With DFT (LDA), we obtain for copper substituting for magnesium (next to 8 Mg and 6 Zn) in Zn3Mg4 in No. 148 (1 in 16) a N(E) within ~0.4 eV of EF of 0.288 states/eV per atom. Calculations on the (10-10) surface of TiCoAl in P63/mmc (3.6 Å film) with hybrid DFT (HSE06) (remark: doubtful: it includes the strain energy of another functional's geometry) yield a surface energy per unit area of 2.19 J/m². Calculations on a neutral copper vacancy defect in CuPt2Y in No. 123 (32-atom cell) with r2SCAN+SOC yield a N(E) within ~0.4 eV of EF of 0.200 states/eV per atom. Calculations on a neutral selenium vacancy defect (site 3 of 5) in ordered NbWS1.5Se2.5 in No. 6 (24-atom cell) with rVV10 yield a N(E) within ~0.4 eV of EF of 0.500 states/eV per atom.